Computed values

hexagonal potassium molybdenum sulfide (KMo₃S₃) in P6₃/m, hexagonal, wavelength: 633, thickness: 10 / r²SCAN+rVV10, from the optical spectrum / plasma frequency ωp of the free electrons: 1.87 eV
orthorhombic Cu-Au-Ga compound CuAuGa₈ in Cmmm, orthorhombic / r²SCAN, from the optical spectrum / plasma frequency ωp of the free electrons: 7.06 eV
orthorhombic Li-Ca-Ga compound LiCaGa in Pnma, orthorhombic / r²SCAN, from the optical spectrum / plasma frequency ωp of the free electrons: 2.26 eV
tetragonal tantalum tungsten silicide (TaWSi₄) in P4/mmm, tetragonal / r²SCAN, from the optical spectrum / plasma frequency ωp of the free electrons: 3.96 eV